Relaxed structures from a DFT study of Zr at the coincidence interface of Rh(111) with Al-terminated α-Al2O3(0001)

They can include metastable forms and reference structures, such as a clean host or a free molecule. Learned potentials proposed many of the starting structures, and made any amorphous part.

A periodic cell (Al32O48Rh83Zr), relaxed in r2SCAN with the first 28 atoms held:
164
Lattice="8.0621 4.6547 0 -8.0621 4.6547 0 0 0 24.9" pbc="T T T"
O 1.308 0.843 20.363
O 2.65 3.04 20.363
O 0.077 3.103 20.363
O -2.723 3.17 20.363
O 5.339 3.17 20.363
O -3.954 5.43 20.363
O -1.381 5.367 20.363
O 4.108 5.43 20.363
O 6.681 5.367 20.363
O 1.308 5.498 20.363
O 2.65 7.694 20.363
O 0.077 7.758 20.363
Al -1.342 2.329 20.955
Al -5.374 4.656 20.955
Al 2.689 4.656 20.955
Al -1.342 6.983 20.955
Rh 0.012 1.549 23.277
Rh 2.687 1.564 23.277
Rh -4.019 3.876 23.277
Rh -1.344 3.892 23.277
Rh 1.336 3.872 23.277
Rh 4.043 3.876 23.277
Rh 6.718 3.892 23.277
Rh -2.695 6.2 23.277
Rh 0.012 6.203 23.277
Rh 2.687 6.219 23.277
Rh 5.367 6.2 23.277
Rh 1.336 8.527 23.277
Rh -1.341 0.789 0.538
Rh -5.373 3.115 0.541
Rh -2.678 3.096 0.536
Rh -0.012 3.1 0.541
Rh 2.69 3.116 0.537
Rh -6.71 5.422 0.538
Rh -4.043 5.426 0.535
Rh -1.342 5.443 0.536
Rh 1.353 5.422 0.537
Rh 4.019 5.427 0.536
Rh -2.678 7.75 0.541
Rh -0.012 7.755 0.538
Rh 0 0.001 2.712
Rh -4.03 2.327 2.708
Rh -1.343 2.329 2.721
Rh 1.343 2.328 2.7
Rh 4.03 2.327 2.708
Rh -5.374 4.654 2.721
Rh -2.687 4.655 2.702
Rh 0 4.656 2.708
Rh 2.688 4.655 2.725
Rh 5.375 4.655 2.7
Rh -1.345 6.983 2.721
Rh 1.344 6.983 2.7
Rh -2.704 1.561 4.89
Rh 0.001 1.551 4.916
Rh 2.702 1.561 4.889
Rh -6.719 3.88 4.916
Rh -4.036 3.885 4.916
Rh -1.346 3.873 4.916
Rh 1.346 3.873 4.917
Rh 4.036 3.884 4.917
Rh 6.718 3.88 4.916
Rh -2.681 6.209 4.917
Rh 0 6.188 4.889
Rh 2.68 6.208 4.917
Rh -1.355 0.784 7.097
Rh 1.356 0.783 7.097
Rh -5.382 3.11 7.128
Rh -2.69 3.105 7.117
Rh -0.001 3.095 7.128
Rh 2.691 3.106 7.117
Rh 5.384 3.108 7.128
Rh -4.029 5.433 7.116
Rh -1.343 5.428 7.117
Rh 1.344 5.426 7.118
Rh 4.026 5.433 7.117
Rh 0 7.745 7.097
Rh -4.029 2.326 9.318
Rh -1.352 2.345 9.303
Rh 1.35 2.345 9.289
Rh 4.027 2.326 9.318
Rh -5.357 4.653 9.303
Rh -2.688 4.655 9.286
Rh -0.001 4.658 9.319
Rh 2.687 4.655 9.301
Rh 5.355 4.652 9.289
Rh -1.356 6.968 9.303
Rh 1.354 6.966 9.288
Zr -0.001 0 9.385
Rh 2.605 1.506 11.487
Rh -0.001 1.686 11.524
Rh -1.426 3.849 11.487
Rh 1.422 3.846 11.488
Rh 6.6 3.812 11.524
Rh -4.017 3.962 11.487
Rh 4.018 3.963 11.488
Rh -2.624 6.152 11.487
Rh 2.617 6.153 11.488
Rh 5.452 6.16 11.488
Rh 0 6.298 11.488
Rh 1.459 8.466 11.524
Al 0.001 0.001 13.431
Al -4.028 2.327 13.425
Al 4.029 2.326 13.425
Al 0 4.658 13.425
O 2.569 1.522 13.823
O 0.035 1.664 13.837
O 1.426 3.793 13.822
O -1.46 3.851 13.822
O 6.605 3.854 13.836
O -3.998 3.995 13.822
O 4.065 3.994 13.822
O -2.604 6.121 13.822
O 5.46 6.119 13.823
O 2.571 6.179 13.821
O 0.033 6.325 13.823
O 1.423 8.448 13.838
Al -1.344 2.329 14.802
Al -5.373 4.655 14.802
Al 2.688 4.655 14.797
Al -1.344 6.982 14.802
Al 1.344 2.328 15.062
Al -2.687 4.655 15.056
Al 5.375 4.656 15.061
Al 1.344 6.983 15.061
O -1.339 0.876 15.989
O -2.606 3.051 15.984
O -0.087 3.061 15.986
O -5.368 3.201 15.986
O 2.694 3.202 15.984
O -6.634 5.378 15.99
O -4.117 5.388 15.984
O 1.426 5.377 15.984
O 3.944 5.388 15.983
O -1.338 5.528 15.984
O -2.606 7.704 15.986
O -0.087 7.713 15.989
Al 0.001 0.001 16.922
Al -4.03 2.329 16.92
Al 4.032 2.328 16.92
Al 0 4.656 16.92
Al -1.342 2.328 17.401
Al -5.374 4.655 17.401
Al 2.688 4.656 17.399
Al -1.343 6.984 17.401
O 0.021 1.446 18.19
O 2.772 1.623 18.189
O -4.011 3.773 18.189
O 4.051 3.773 18.189
O 1.242 3.917 18.189
O -1.26 3.95 18.189
O 6.802 3.95 18.19
O 0.02 6.1 18.189
O -2.789 6.244 18.189
O 5.273 6.244 18.189
O 2.771 6.277 18.189
O 1.242 8.571 18.19
Al 1.345 2.329 19.245
Al -2.686 4.656 19.245
Al 5.376 4.656 19.245
Al 1.345 6.983 19.245
Al 0.001 0.001 19.497
Al -4.03 2.328 19.496
Al 4.032 2.328 19.496
Al 0.001 4.656 19.496

A periodic cell (Al32O48Rh83Zr), relaxed in r2SCAN with the first 28 atoms held:
164
Lattice="8.0621 4.6547 0 -8.0621 4.6547 0 0 0 24.9" pbc="T T T"
O 1.308 0.843 20.363
O 2.65 3.04 20.363
O 0.077 3.103 20.363
O -2.723 3.17 20.363
O 5.339 3.17 20.363
O -3.954 5.43 20.363
O -1.381 5.367 20.363
O 4.108 5.43 20.363
O 6.681 5.367 20.363
O 1.308 5.498 20.363
O 2.65 7.694 20.363
O 0.077 7.758 20.363
Al -1.342 2.329 20.955
Al -5.374 4.656 20.955
Al 2.689 4.656 20.955
Al -1.342 6.983 20.955
Rh 0.012 1.549 23.277
Rh 2.687 1.564 23.277
Rh -4.019 3.876 23.277
Rh -1.344 3.892 23.277
Rh 1.336 3.872 23.277
Rh 4.043 3.876 23.277
Rh 6.718 3.892 23.277
Rh -2.695 6.2 23.277
Rh 0.012 6.203 23.277
Rh 2.687 6.219 23.277
Rh 5.367 6.2 23.277
Rh 1.336 8.527 23.277
Rh -1.343 0.788 0.541
Rh -5.374 3.116 0.535
Rh -2.677 3.096 0.535
Rh -0.01 3.097 0.538
Rh 2.687 3.115 0.538
Rh -6.708 5.424 0.538
Rh -4.041 5.426 0.54
Rh -1.344 5.444 0.536
Rh 1.353 5.424 0.54
Rh 4.02 5.426 0.535
Rh -2.677 7.751 0.536
Rh -0.011 7.752 0.535
Rh 0 0.001 2.702
Rh -4.031 2.328 2.704
Rh -1.344 2.326 2.72
Rh 1.344 2.328 2.708
Rh 4.031 2.327 2.703
Rh -5.372 4.655 2.72
Rh -2.686 4.654 2.704
Rh 0.001 4.655 2.702
Rh 2.687 4.657 2.72
Rh 5.374 4.654 2.704
Rh -1.343 6.983 2.724
Rh 1.344 6.984 2.704
Rh -2.682 1.557 4.916
Rh 0.002 1.552 4.916
Rh 2.687 1.553 4.915
Rh -4.037 3.882 4.916
Rh -1.361 3.89 4.886
Rh 1.344 3.878 4.916
Rh 4.049 3.889 4.886
Rh -2.692 6.212 4.917
Rh -0.001 6.2 4.916
Rh 2.688 6.199 4.915
Rh -1.337 8.535 4.916
Rh 1.343 8.514 4.886
Rh -1.334 0.782 7.128
Rh -2.692 3.105 7.115
Rh -0.017 3.113 7.092
Rh 2.705 3.114 7.092
Rh -6.716 5.411 7.092
Rh -4.04 5.435 7.128
Rh -1.346 5.435 7.117
Rh 1.346 5.421 7.129
Rh 4.035 5.435 7.114
Rh -2.682 7.759 7.117
Rh -0.001 7.754 7.117
Rh 2.69 7.752 7.114
Rh -4.031 2.327 9.322
Rh -1.358 2.328 9.304
Zr 1.344 2.327 9.338
Rh -5.367 4.642 9.303
Rh -2.685 4.653 9.285
Rh -0.008 4.674 9.324
Rh 2.695 4.668 9.304
Rh 5.372 4.653 9.285
Rh -4.01 6.979 9.324
Rh -1.344 6.983 9.301
Rh 1.344 6.984 9.285
Rh -0.012 9.292 9.324
Rh -0.037 1.609 11.511
Rh -6.648 3.849 11.484
Rh -1.407 3.832 11.483
Rh 6.637 3.835 11.49
Rh -4.019 3.946 11.486
Rh 1.411 3.881 11.511
Rh 4.021 3.955 11.484
Rh -5.407 6.145 11.511
Rh -2.61 6.159 11.489
Rh 2.62 6.183 11.486
Rh 5.427 6.16 11.486
Rh 0.001 6.297 11.489
Al -4.031 2.328 13.436
Al 4.035 2.331 13.444
Al -0.005 4.657 13.443
Al 0.002 9.305 13.443
O 2.571 1.531 13.839
O 0.04 1.663 13.839
O -1.464 3.847 13.825
O 1.419 3.789 13.84
O 6.597 3.849 13.82
O -3.997 3.998 13.822
O 4.063 4 13.825
O -2.6 6.117 13.821
O 5.46 6.118 13.822
O 2.568 6.176 13.822
O 0.034 6.327 13.821
O 1.432 8.446 13.825
Al -1.342 2.326 14.801
Al -5.373 4.657 14.801
Al 2.685 4.655 14.801
Al -1.344 6.982 14.799
Al 1.344 2.328 15.067
Al -2.687 4.653 15.059
Al 5.373 4.656 15.059
Al 1.346 6.984 15.059
O -1.339 0.872 15.986
O -2.606 3.049 15.984
O -0.089 3.059 15.992
O -5.367 3.201 15.985
O 2.694 3.204 15.992
O -6.635 5.376 15.992
O -4.115 5.387 15.986
O 1.425 5.38 15.986
O 3.944 5.389 15.984
O -1.336 5.528 15.983
O -2.607 7.704 15.982
O -0.087 7.716 15.983
Al 0 0.001 16.922
Al -4.03 2.328 16.921
Al 4.032 2.328 16.922
Al 0 4.656 16.922
Al -1.343 2.329 17.401
Al -5.375 4.655 17.401
Al 2.689 4.655 17.401
Al -1.343 6.983 17.4
O 0.02 1.445 18.191
O 2.772 1.623 18.191
O -4.011 3.773 18.189
O 4.053 3.773 18.19
O 1.242 3.917 18.191
O 6.802 3.95 18.189
O -1.261 3.951 18.19
O 0.02 6.101 18.189
O -2.788 6.244 18.189
O 5.273 6.244 18.189
O 2.771 6.277 18.189
O 1.242 8.57 18.19
Al 1.345 2.329 19.245
Al -2.686 4.655 19.245
Al 5.376 4.656 19.245
Al 1.345 6.983 19.245
Al 0.001 0.001 19.497
Al -4.03 2.328 19.497
Al 4.032 2.329 19.497
Al 0.001 4.656 19.497

A periodic cell (Al32O48Rh83Zr), relaxed in r2SCAN with the first 28 atoms held:
164
Lattice="8.0621 4.6547 0 -8.0621 4.6547 0 0 0 24.9" pbc="T T T"
O 1.308 0.843 20.363
O 2.65 3.04 20.363
O 0.077 3.103 20.363
O -2.723 3.17 20.363
O 5.339 3.17 20.363
O -3.954 5.43 20.363
O -1.381 5.367 20.363
O 4.108 5.43 20.363
O 6.681 5.367 20.363
O 1.308 5.498 20.363
O 2.65 7.694 20.363
O 0.077 7.758 20.363
Al -1.342 2.329 20.955
Al -5.374 4.656 20.955
Al 2.689 4.656 20.955
Al -1.342 6.983 20.955
Rh 0.012 1.549 23.277
Rh 2.687 1.564 23.277
Rh -4.019 3.876 23.277
Rh -1.344 3.892 23.277
Rh 1.336 3.872 23.277
Rh 4.043 3.876 23.277
Rh 6.718 3.892 23.277
Rh -2.695 6.2 23.277
Rh 0.012 6.203 23.277
Rh 2.687 6.219 23.277
Rh 5.367 6.2 23.277
Rh 1.336 8.527 23.277
Rh -1.343 0.79 0.538
Rh -5.374 3.117 0.536
Rh -2.677 3.095 0.538
Rh -0.012 3.098 0.537
Rh 2.689 3.117 0.535
Rh -6.708 5.422 0.54
Rh -4.043 5.426 0.535
Rh -1.342 5.444 0.54
Rh 1.355 5.423 0.535
Rh 4.019 5.426 0.54
Rh -2.677 7.75 0.535
Rh -0.012 7.753 0.535
Rh 0.001 0.001 2.702
Rh -4.03 2.327 2.702
Rh -1.343 2.328 2.728
Rh 1.344 2.327 2.699
Rh 4.031 2.328 2.705
Rh -5.374 4.655 2.724
Rh -2.687 4.656 2.699
Rh 0 4.655 2.702
Rh 2.688 4.655 2.724
Rh 5.374 4.655 2.699
Rh -1.343 6.983 2.724
Rh 1.344 6.982 2.701
Rh -2.686 1.553 4.915
Rh 0 1.552 4.914
Rh 2.682 1.557 4.915
Rh -4.047 3.888 4.887
Rh -1.344 3.879 4.914
Rh 1.36 3.889 4.888
Rh 4.038 3.882 4.915
Rh -2.688 6.2 4.916
Rh 0.003 6.2 4.915
Rh 2.692 6.211 4.915
Rh -1.343 8.515 4.888
Rh 1.338 8.536 4.915
Rh 1.338 0.78 7.128
Rh -5.378 3.106 7.116
Rh -2.702 3.113 7.09
Rh 0.016 3.113 7.09
Rh 2.695 3.107 7.114
Rh -4.037 5.435 7.114
Rh -1.343 5.423 7.128
Rh 1.349 5.433 7.116
Rh 4.039 5.435 7.127
Rh 6.719 5.412 7.091
Rh -2.687 7.75 7.115
Rh 0 7.753 7.116
Zr -1.344 2.327 9.343
Rh 1.359 2.326 9.29
Rh 4.031 2.328 9.322
Rh 5.368 4.642 9.29
Rh -5.372 4.654 9.299
Rh -2.694 4.668 9.289
Rh 0.007 4.674 9.324
Rh 2.685 4.653 9.298
Rh -1.344 6.986 9.299
Rh 1.344 6.981 9.285
Rh 4.011 6.979 9.324
Rh 0.013 9.293 9.324
Rh 0.042 1.604 11.508
Rh 1.401 3.83 11.484
Rh -1.411 3.889 11.507
Rh 4.021 3.947 11.486
Rh 6.646 3.852 11.484
Rh -4.018 3.953 11.484
Rh 5.398 6.144 11.508
Rh -5.429 6.164 11.485
Rh -2.626 6.18 11.486
Rh 2.607 6.161 11.489
Rh 0 6.297 11.488
Rh 1.421 8.487 11.488
Al -4.034 2.33 13.444
Al 4.031 2.328 13.435
Al 0.004 4.656 13.444
Al 0 9.306 13.444
O 2.569 1.522 13.82
O 0.029 1.665 13.84
O -1.455 3.848 13.84
O 1.43 3.788 13.824
O 6.597 3.851 13.823
O -3.995 3.999 13.824
O 4.064 3.998 13.82
O -2.602 6.119 13.82
O 5.458 6.126 13.84
O 2.567 6.175 13.821
O 0.033 6.327 13.821
O 1.432 8.445 13.821
Al -1.344 2.328 14.811
Al -5.373 4.657 14.798
Al 2.687 4.653 14.798
Al -1.345 6.984 14.798
Al 1.342 2.326 15.06
Al -2.685 4.655 15.06
Al 5.374 4.658 15.06
Al 1.344 6.983 15.057
O -1.339 0.873 15.993
O -2.606 3.052 15.993
O -0.085 3.06 15.993
O -5.367 3.2 15.982
O 2.694 3.2 15.984
O -6.634 5.376 15.986
O -4.117 5.389 15.984
O 1.423 5.377 15.982
O 3.941 5.387 15.986
O -1.337 5.531 15.986
O -2.607 7.705 15.984
O -0.086 7.717 15.982
Al 0.001 0.001 16.923
Al -4.031 2.328 16.923
Al 4.032 2.328 16.92
Al 0.001 4.656 16.923
Al -1.343 2.328 17.405
Al -5.374 4.656 17.4
Al 2.689 4.655 17.4
Al -1.343 6.983 17.4
O 0.021 1.445 18.192
O 2.771 1.623 18.189
O -4.012 3.773 18.19
O 4.052 3.773 18.189
O 1.243 3.917 18.19
O 6.803 3.949 18.19
O -1.26 3.951 18.192
O 0.021 6.101 18.189
O -2.789 6.244 18.189
O 5.272 6.243 18.192
O 2.77 6.277 18.189
O 1.243 8.571 18.189
Al 1.345 2.329 19.245
Al -2.687 4.656 19.245
Al 5.376 4.655 19.245
Al 1.345 6.983 19.245
Al 0.001 0.001 19.497
Al -4.03 2.328 19.497
Al 4.032 2.328 19.496
Al 0.001 4.656 19.497

A periodic cell (Al32O48Rh83Zr), relaxed in r2SCAN with the first 28 atoms held:
164
Lattice="8.0621 4.6547 0 -8.0621 4.6547 0 0 0 24.9" pbc="T T T"
O 1.308 0.843 20.363
O 2.65 3.04 20.363
O 0.077 3.103 20.363
O -2.723 3.17 20.363
O 5.339 3.17 20.363
O -3.954 5.43 20.363
O -1.381 5.367 20.363
O 4.108 5.43 20.363
O 6.681 5.367 20.363
O 1.308 5.498 20.363
O 2.65 7.694 20.363
O 0.077 7.758 20.363
Al -1.342 2.329 20.955
Al -5.374 4.656 20.955
Al 2.689 4.656 20.955
Al -1.342 6.983 20.955
Rh 0.012 1.549 23.277
Rh 2.687 1.564 23.277
Rh -4.019 3.876 23.277
Rh -1.344 3.892 23.277
Rh 1.336 3.872 23.277
Rh 4.043 3.876 23.277
Rh 6.718 3.892 23.277
Rh -2.695 6.2 23.277
Rh 0.012 6.203 23.277
Rh 2.687 6.219 23.277
Rh 5.367 6.2 23.277
Rh 1.336 8.527 23.277
Rh -1.344 0.788 0.534
Rh -5.375 3.115 0.534
Rh -2.681 3.095 0.534
Rh -0.015 3.098 0.535
Rh 2.686 3.117 0.536
Rh -6.712 5.422 0.536
Rh -4.045 5.426 0.535
Rh -1.346 5.442 0.536
Rh 1.351 5.422 0.536
Rh 4.017 5.426 0.534
Rh -2.68 7.751 0.536
Rh -0.014 7.754 0.536
Rh -1.348 2.327 2.718
Rh 1.339 2.328 2.694
Rh 4.027 2.329 2.699
Rh -5.379 4.656 2.716
Rh -2.693 4.658 2.7
Rh -0.005 4.655 2.699
Rh 2.681 4.654 2.721
Rh 5.372 4.656 2.697
Rh 8.06 4.653 2.704
Rh -1.348 6.982 2.715
Rh 1.339 6.981 2.695
Rh 4.027 6.982 2.7
Rh -0.007 1.549 4.899
Rh 2.682 1.552 4.9
Rh -4.036 3.877 4.897
Rh -1.354 3.877 4.901
Rh 1.335 3.879 4.903
Rh 4.025 3.883 4.901
Rh 6.714 3.882 4.899
Rh -2.695 6.206 4.903
Rh -0.006 6.205 4.901
Rh 2.683 6.207 4.898
Rh 5.367 6.207 4.909
Rh 1.34 8.532 4.905
Rh 1.334 0.779 7.1
Rh -2.699 3.101 7.105
Rh 0.003 3.112 7.069
Rh 2.689 3.107 7.099
Rh -4.044 5.424 7.103
Rh -1.35 5.423 7.1
Rh 1.34 5.438 7.103
Rh 4.022 5.436 7.104
Rh 6.71 5.432 7.101
Rh -2.696 7.741 7.068
Rh -0.014 7.76 7.101
Rh 2.666 7.766 7.077
Rh 1.333 2.332 9.234
Rh -1.358 6.982 9.25
Rh -1.372 2.318 9.278
Rh 4.027 2.328 9.277
Rh -5.377 4.646 9.281
Rh -2.71 4.642 9.268
Rh -0.008 4.648 9.279
Rh 2.68 4.674 9.275
Rh 5.365 4.675 9.261
Rh 8.051 4.657 9.287
Rh 1.345 6.98 9.268
Rh 4.023 6.981 9.322
Rh 2.625 1.515 11.447
Rh 0.007 1.61 11.42
Rh 1.392 3.833 11.416
Rh -1.411 3.875 11.426
Rh 3.996 3.922 11.414
Rh -2.633 6.172 11.419
Rh -0.001 6.267 11.444
Rh -1.397 8.489 11.418
Rh 1.41 8.486 11.444
Rh -4.039 3.909 11.527
Rh 2.652 6.189 11.526
Zr 5.379 6.184 11.72
Al 4.035 2.337 13.348
Al 0.003 4.643 13.347
Al -8.054 4.654 13.34
O 2.582 1.557 13.839
O -1.446 3.856 13.836
O 6.622 3.87 13.847
O -4.008 3.952 13.787
O 4.081 3.983 13.845
O -2.616 6.141 13.832
O 2.618 6.188 13.789
O 5.417 6.164 13.816
O 0.022 6.298 13.822
O 1.407 8.451 13.84
O 0.042 1.639 13.862
O 1.396 3.782 13.856
Al -4.059 2.347 14.538
Al 2.667 4.636 14.75
Al -5.383 4.687 14.745
Al -1.305 2.333 14.794
Al -1.341 6.982 14.787
Al 5.414 4.619 15.041
Al -2.689 4.706 14.988
Al 1.299 6.958 14.988
Al 1.348 2.329 15.057
O -2.733 3.031 15.858
O -5.288 3.106 15.857
O 3.986 5.509 15.865
O -1.346 0.89 16.008
O -0.113 3.046 16.02
O 2.701 3.236 16.006
O -6.608 5.359 16.005
O -4.129 5.378 15.989
O 1.439 5.377 15.991
O -1.354 5.526 15.986
O -2.594 7.713 16
O -0.078 7.698 15.987
Al 4.043 2.342 16.916
Al -0.02 4.663 16.913
Al 0.014 9.286 16.914
Al -4.028 2.33 17.062
Al -1.287 2.293 17.432
Al 2.633 4.63 17.409
Al -5.368 4.718 17.407
Al -1.344 6.981 17.398
O 0.052 1.421 18.2
O -2.773 1.602 18.193
O 2.777 1.656 18.196
O -4.029 3.781 18.188
O 4.053 3.806 18.165
O -1.289 3.937 18.169
O 1.211 3.905 18.196
O 6.813 3.95 18.189
O 0.016 6.093 18.188
O -2.794 6.25 18.189
O 2.775 6.259 18.189
O 1.272 8.552 18.163
Al 1.347 2.329 19.272
Al 5.38 4.65 19.258
Al -2.685 4.662 19.258
Al 1.34 6.982 19.256
Al 4.034 2.331 19.505
Al -8.058 4.653 19.505
Al -0.001 4.656 19.505
Al -4.03 2.328 19.556

A slab (Al32O48Rh83Zr), relaxed in r2SCAN with the first 28 atoms held:
164
Lattice="8.0621 4.6547 0 -8.0621 4.6547 0 0 0 35.74" pbc="T T F"
O 1.308 0.843 13.251
O 2.65 3.039 13.251
O 0.077 3.103 13.251
O -2.723 3.17 13.251
O 5.34 3.17 13.251
O -3.954 5.43 13.251
O -1.381 5.367 13.251
O 4.108 5.43 13.251
O 6.681 5.367 13.251
O 1.308 5.497 13.251
O 2.65 7.694 13.251
O 0.077 7.757 13.251
Al -1.342 2.328 13.843
Al -5.373 4.655 13.843
Al 2.689 4.655 13.843
Al -1.342 6.983 13.843
Rh 0.012 1.548 16.164
Rh 2.687 1.564 16.164
Rh -4.019 3.876 16.164
Rh -1.344 3.891 16.164
Rh 1.336 3.872 16.164
Rh 4.043 3.876 16.164
Rh 6.718 3.891 16.164
Rh -2.695 6.199 16.164
Rh 0.012 6.203 16.164
Rh 2.687 6.219 16.164
Rh 5.367 6.199 16.164
Rh 1.336 8.527 16.164
Al 0.002 0.001 6.499
Al -4.03 2.328 6.499
Al 4.032 2.328 6.498
Al 0.001 4.655 6.499
O 2.576 1.531 6.706
O 0.04 1.66 6.706
O 1.42 3.793 6.706
O -1.455 3.859 6.706
O 6.607 3.859 6.706
O -3.991 3.988 6.706
O 4.071 3.988 6.706
O -2.611 6.12 6.706
O 5.451 6.12 6.706
O 2.576 6.186 6.706
O 0.04 6.315 6.706
O 1.42 8.447 6.706
Al -1.342 2.328 7.622
Al -5.373 4.655 7.622
Al 2.689 4.655 7.622
Al -1.342 6.983 7.622
Al 1.345 2.328 7.875
Al -2.686 4.655 7.875
Al 5.376 4.655 7.875
Al 1.345 6.983 7.875
O -1.342 0.876 8.883
O -2.6 3.054 8.883
O -0.085 3.055 8.883
O -5.373 3.203 8.883
O 2.689 3.203 8.883
O -6.631 5.381 8.883
O -4.116 5.382 8.883
O 1.431 5.381 8.883
O 3.946 5.382 8.883
O -1.342 5.531 8.883
O -2.6 7.708 8.883
O -0.085 7.71 8.883
Al 0.001 0.001 9.772
Al -4.03 2.328 9.772
Al 4.032 2.328 9.772
Al 0.001 4.655 9.772
Al -1.342 2.328 10.219
Al -5.373 4.655 10.219
Al 2.689 4.655 10.219
Al -1.342 6.983 10.219
O 0.011 1.448 11.089
O 2.774 1.613 11.089
O -4.02 3.775 11.089
O 4.042 3.775 11.089
O -1.257 3.941 11.089
O 1.25 3.923 11.089
O 6.805 3.941 11.089
O 0.011 6.103 11.089
O -2.781 6.251 11.089
O 2.774 6.268 11.089
O 5.281 6.251 11.089
O 1.25 8.578 11.089
Al 1.345 2.328 12.082
Al -2.686 4.655 12.083
Al 5.376 4.656 12.083
Al 1.345 6.983 12.082
Al 0.001 0.001 12.347
Al -4.03 2.328 12.347
Al 4.032 2.328 12.347
Al 0.001 4.656 12.347
Rh -1.341 0.789 18.324
Rh -5.372 3.116 18.327
Rh -2.677 3.095 18.323
Rh -0.011 3.1 18.327
Rh 2.69 3.117 18.323
Rh -6.708 5.422 18.324
Rh -4.042 5.426 18.323
Rh -1.342 5.443 18.323
Rh 1.354 5.422 18.323
Rh 4.019 5.427 18.323
Rh -2.678 7.75 18.327
Rh -0.012 7.754 18.324
Rh 0 0 20.501
Rh -4.029 2.326 20.499
Rh -1.342 2.328 20.509
Rh 1.343 2.328 20.492
Rh 4.029 2.326 20.499
Rh -5.375 4.653 20.51
Rh -2.688 4.655 20.495
Rh 0 4.657 20.499
Rh 2.687 4.655 20.514
Rh 5.375 4.654 20.492
Rh -1.345 6.983 20.51
Rh 1.344 6.983 20.492
Rh -2.702 1.561 22.684
Rh 0.001 1.551 22.71
Rh 2.703 1.561 22.685
Rh -6.719 3.88 22.711
Rh -4.033 3.882 22.71
Rh -1.344 3.875 22.71
Rh 1.345 3.875 22.712
Rh 4.035 3.882 22.711
Rh 6.72 3.88 22.711
Rh -2.683 6.208 22.711
Rh 0 6.189 22.684
Rh 2.683 6.208 22.711
Rh -1.354 0.784 24.896
Rh 1.356 0.783 24.896
Rh -5.383 3.111 24.923
Rh -2.687 3.106 24.917
Rh 0.001 3.093 24.923
Rh 2.691 3.107 24.918
Rh 5.386 3.109 24.924
Rh -4.028 5.432 24.918
Rh -1.343 5.43 24.918
Rh 1.347 5.428 24.918
Rh 4.029 5.432 24.918
Rh 0.001 7.746 24.896
Rh -4.032 2.33 27.091
Rh -1.35 2.34 27.112
Rh 1.352 2.34 27.105
Rh 4.033 2.329 27.093
Rh -5.36 4.656 27.112
Rh -2.687 4.655 27.093
Rh 0.001 4.654 27.091
Rh 2.688 4.656 27.1
Rh 5.361 4.657 27.105
Rh -1.349 6.971 27.112
Rh 1.35 6.971 27.105
Zr 0 0.001 27.199
Rh -2.672 1.544 29.255
Rh 2.672 1.543 29.257
Rh 0 1.587 29.336
Rh -6.688 3.864 29.336
Rh -4.013 3.876 29.25
Rh -1.348 3.898 29.25
Rh 1.35 3.897 29.251
Rh 4.014 3.876 29.252
Rh 6.689 3.862 29.336
Rh -2.699 6.195 29.252
Rh -0.001 6.224 29.255
Rh 2.701 6.194 29.25
